DFT results

NaMgF<sub>3</sub>(010) on Lu<sub>2</sub>WO<sub>6</sub>(100)
functional: r2SCAN+rVV10
work of separation: 1.10 J/m2
shortest interfacial contact distance: 2.11 Å
interface dipole barrier: -0.62 eV

GaBO<sub>3</sub>(10-14)/GeS(100) heterostructure
functional: r2SCAN+rVV10 with HSE06 band edges
valence band offset of the film with respect to the substrate: -4.06 eV
conduction band offset of the film with respect to the substrate: 0.56 eV

Pbca HfO2(001) on Fm-3m Ni(100)
functional: r2SCAN+rVV10
remark: this method missed its lab check
bulk static dielectric constant of the film material along the film normal: 18.9
surface-normal component of the film material's bulk electronic dielectric tensor: 4.77

ScAl<sub>3</sub>N<sub>4</sub>(010) [wurtzite (11-20)] contacted by MoP(0001)
functional: r2SCAN+rVV10 with HSE06 band edges
remark: this method failed a lab check: a barrier's change between two metals on one substrate
φ<sub>Bn</sub>: 2.23 eV
φ<sub>Bp</sub>: 2.81 eV